Compound & Space group & System & Theory & Remark & Result \\
\hline
Fe2Co2Al & R-3m & - & r²SCAN & - & density 7.34 g/cm³; energy above competing phases 40 meV/atom; cohesive energy 4.76 eV/atom; states at Fermi level 0.41 per eV per atom \\
monoclinic LaGdCoAlO$_{6}$ & Pc & - & r²SCAN+U & - & largest atomic moment 6.87 μB; magnetisation 0.00 T; lead of parallel spins over the best other order -1 meV per magnetic atom \\
monoclinic Al$_{3}$B$_{2}$P$_{5}$O$_{20}$ & C2 & - & HSE & - & computed least direct gap 8.18 eV \\
monoclinic Na$_{4}$Al$_{3}$Si$_{3}$O$_{13}$ & C2 & - & r²SCAN & - & density 2.33 g/cm³; energy above competing phases 71 meV/atom; cohesive energy 5.64 eV/atom \\
orthorhombic Ba$_{2}$IrC$_{2}$ & Pnma & - & GGA-PBE & - & density 7.03 g/cm³; energy above competing phases 159 meV/atom; cohesive energy 5.29 eV/atom; states at Fermi level 0.43 per eV per atom \\
triclinic CrMoF$_{5}$ & P$\bar{1}$ & - & r²SCAN+U & - & density 3.92 g/cm³; energy above competing phases 173 meV/atom \\
Heusler ScAu$_{2}$Al & - & - & r²SCAN & - & bulk modulus 129 GPa \\
orthorhombic NaLiPdO$_{2}$ & Imm2 & - & r²SCAN+rVV10 & - & net magnetic moment 0.00 μB/atom \\
orthorhombic CaRh$_{2}$O$_{4}$ & Pnma & - & r²SCAN & - & bulk modulus 203 GPa \\
Pd2BeAl & P21 & - & r²SCAN & - & formation energy -0.66 eV/atom \\
cubic Ir$_{6}$Ga$_{2}$B & Fm$\bar{3}$m & - & r²SCAN & - & shear modulus 115.6 GPa; Young's modulus 306 GPa \\
hexagonal CeBr$_{3}$ & P6$_{3}$/m & - & r²SCAN & - & volume 31.1 Å³/atom \\
rhombohedral Li$_{7}$LaGe$_{2}$ & R$\bar{3}$m & spin-restricted & r²SCAN+rVV10 & - & volume 19.6 Å³/atom \\
triclinic CdAsO$_{2}$Br & P1 & - & HSE06+D3 & - & computed band gap 4.32 eV \\
Ba2SiS4 & Pnma & - & a fit to the RPA's screening (on r²SCAN's bands) & - & inverse range of the screening 1.26 Å⁻¹ \\
GdMgAgZn & F-43m & - & GGA-PBE & - & shear modulus 24 GPa; Young's modulus 65 GPa \\
orthorhombic Os$_{3}$As$_{4}$Te$_{2}$ & Pnnm & - & r²SCAN+rVV10 & - & computed band gap 0.71 eV \\
Tb3Ta2B10 & P6/mmm & - & GGA-PBE & - & formation energy -0.69 eV/atom \\
tetragonal KMnAs & P4/nmm & - & r²SCAN & - & formation energy -0.69 eV/atom \\
La2Y4O9 & C2/m & - & GGA-PBE & - & net magnetic moment 0.00 μB/atom \\
rhombohedral KErTe$_{2}$ & R$\bar{3}$m & - & rev-vdW-DF2 & 4f moments left out & net magnetic moment 0.00 μB/atom \\
triclinic Cu$_{3}$BeI$_{5}$ & P1 & - & r²SCAN+rVV10 & - & formation energy -0.32 eV/atom \\
monoclinic Gd$_{2}$Y$_{4}$O$_{9}$ & C2/m & - & GGA-PBE & - & formation energy -3.50 eV/atom \\
F$_{6}$Rb$_{2}$Th & P$\bar{6}$2m, No. 189 & - & HSE & - & computed band gap 8.73 eV \\